DFT results

Crystal; Space group; Method; Result
zinc scandium molybdenum oxide ZnScMo₃O₈; Cc; r²SCAN+U; "O 2p electron count per atom (filled states) 5.0; occupied O 2p band center relative to the valence band maximum -4.07 eV"
YbBr3; R-3; r²SCAN+rVV10; "Yb 5d electron count per atom (filled states) 1.9; Yb 4f electron count per atom (filled states) 13.2; occupied Yb 4f band center relative to the valence band maximum -1.58 eV; Br 4p electron count per atom (filled states) 5.3; occupied Br 4p band center relative to the valence band maximum -1.37 eV"
cesium rubidium lanthanum iodide CsRb₂LaI₆; R3; r²SCAN+rVV10; "Cs 5p electron count per atom (filled states) 6.0; occupied Cs 5p band center relative to the valence band maximum -6.96 eV; Rb 4p electron count per atom (filled states) 6.0; occupied Rb 4p band center relative to the valence band maximum -9.52 eV; La 5d electron count per atom (filled states) 1.7; La 4f electron count per atom (filled states) 0.2"
calcium plutonium ruthenium nitride Ca₄Pu₃RuN₈; R3̄m; DFT (r2SCAN); "Pu 6d electron count per atom (filled states) 1.7; E_F-referenced center of mass of the occupied Pu 6d partial DOS -3.32 eV; Pu 5f electron count per atom (filled states) 4.9; E_F-referenced center of mass of the occupied Pu 5f partial DOS -1.26 eV; Ru 4d electron count per atom (filled states) 6.6; E_F-referenced center of mass of the occupied Ru 4d partial DOS -2.37 eV"
Mn-Pd-Ag compound MnPd₆Ag; P4/mmm; DFT (r2SCAN); "Mn 3d electron count per atom (filled states) 5.4; E_F-referenced center of mass of the occupied Mn 3d partial DOS -2.89 eV; Pd 4d electron count per atom (filled states) 9.4; E_F-referenced center of mass of the occupied Pd 4d partial DOS -2.48 eV; Ag 4d electron count per atom (filled states) 9.8; E_F-referenced center of mass of the occupied Ag 4d partial DOS -4.32 eV"
C₆H₁₀CuN₈O₆; P1̄; r²SCAN+rVV10; "N 2p electron count per atom (filled states) 3.6; occupied N 2p band center relative to the valence band maximum -5.59 eV; H 1s electron count per atom (filled states) 0.4; occupied H 1s band center relative to the valence band maximum -7.80 eV"
NbPd6Zn; P4/mmm; DFT (r2SCAN); "Nb 4d electron count per atom (filled states) 3.9; E_F-referenced center of mass of the occupied Nb 4d partial DOS -3.23 eV; Pd 4d electron count per atom (filled states) 9.3; E_F-referenced center of mass of the occupied Pd 4d partial DOS -2.94 eV; Zn 3d electron count per atom (filled states) 10; E_F-referenced center of mass of the occupied Zn 3d partial DOS -6.95 eV"
strontium hafnium tungsten oxide SrHfWO₆; P3̄1c; DFT (r2SCAN); "Hf 5d electron count per atom (filled states) 1.7; occupied Hf 5d band center relative to the valence band maximum -2.92 eV; W 5d electron count per atom (filled states) 3.0; occupied W 5d band center relative to the valence band maximum -4.02 eV; O 2p electron count per atom (filled states) 4.9; occupied O 2p band center relative to the valence band maximum -1.88 eV"